Simulation summary

Crystal	System	Functional	Remark	Quadrupole coupling C_Q of ⁶⁷Zn [MHz]
amorphous InGaZnO4 of low density (4.75 g/cm³)	Zn atom (bonded to 4 O; 2.04 Å from the defect) at an O vacancy holding one H (charge +1; as H on metal; the missing O was bonded to 2 Ga and 1 Zn; nearest metals Zn at 2.0 Å, Ga at 2.5 Å, Ga at 3.3 Å, In at 3.6 Å and In at 3.7 Å)	LAK on r²SCAN geometries	such values missed their lab check; a learned potential made the glass; includes a lasting rearrangement of the glass	-32.2